According to r2SCAN molecular dynamics, the recoil ejection of O from the surface of clean β-Ga$_{2}$O$_{3}$ (010) surface after reconstruction (one trajectory, outermost O atom with 2 O-Ga bonds to the surface given 9.37 eV at 25° from the outward surface normal, random unshadowed azimuth, cell area 1.37 nm², T = 0 K) has a magnetisation integrated within the O's atomic spheres at t = 73.08 fs of 1.50 μ_B.
According to r2SCAN molecular dynamics, the recoil ejection of O from the surface of initially bare TiN(100), with N replaced by 2 O at 8.4 per nm² (single recoil event of 11.51 eV, O knocked outward at 0° to the surface normal, starting 0.21 Å below the highest atom, 3 O-Ti bonds to the substrate, 0.71 nm² supercell at 0 K) has a magnetisation integrated within the O's atomic spheres at t = 48.95 fs of 1.18 μ_B and a magnetisation integrated within the O's atomic spheres at t = 63.02 fs of 1.22 μ_B.